Calculated properties

[DFT (PBEsol)] delafossite AgInO2 (R-3m), (11-20) surface, 6.6 Å film: E_surf = 0.92 J m⁻²
[DFT-LDA] trigonal BaSi₂ (112̄0) (P3̄m1), 8.1 Å thick (remark: doubtful: it includes the strain energy of another functional's geometry): E_surf = 0.68 J m⁻²
[SevenNet-0 (machine-learned potential)] VCrMo₂N₄ (112̄0) (P3̄m1), 5.6 Å thick: E_surf = 1.53 J m⁻²
[PET-OMat-S (machine-learned potential)] Sr₃P₄ (010) (Fdd2), 4.3 Å thick: E_surf = 0.51 J m⁻²
[DFT (PBE)] SrCoNiAs₂ (100) (I4̄m2), 8.1 Å thick: E_surf = 0.75 J m⁻²
[MACE-MPA-0 (machine-learned potential)] CoNiSi₄ (112̄0) (R3̄m), 5.7 Å thick: E_surf = 1.40 J m⁻²
[PET-MAD-S 1.6 (machine-learned potential)] rock-salt BaTe (110) (Fm3̄m), 9.8 Å thick: E_surf = 0.57 J m⁻²
[PET-OMAD-S (machine-learned potential)] CuInSSe (R3m), (11-20) surface, 8.0 Å film: E_surf = 0.34 J m⁻²
[DFT-LDA] ordered Sn₀.₅Ge₀.₅O₂ (100) (P4̄2₁m), 7.0 Å thick (remark: doubtful: it includes the strain energy of another functional's geometry): E_surf = 1.35 J m⁻²
[DFT (PBEsol)] Al2AsBi (R3m), (11-20) surface, 8.6 Å film: E_surf = 0.53 J m⁻²
[DFT (PBE)] FeB-type YNi (010), 10.3 Å thick: E_surf = 1.27 J m⁻²
[DFT (PBEsol)] HfSnS₄ (110) (Imma), 7.7 Å thick: E_surf = 0.45 J m⁻²
[r2SCAN+D3(BJ)] Sr₂PH (112̄0) (P3m1), 8.8 Å thick (remark: doubtful: it includes the strain energy of another functional's geometry): E_surf = 0.70 J m⁻²
[MACE-MPA-0 (machine-learned potential)] NiFe (112̄0) (P6̄m2), 7.4 Å thick: E_surf = 2.56 J m⁻²
[MACE-MPA-0 (machine-learned potential)] Ba3Cd2As4 (C2/m), (010) surface, 4.7 Å film: E_surf = 0.56 J m⁻²
[rev-vdW-DF2] ordered Ga₀.₂₅Al₀.₇₅ (010) (C2/m), 14.6 Å thick (remark: doubtful: it includes the strain energy of another functional's geometry): E_surf = 0.93 J m⁻²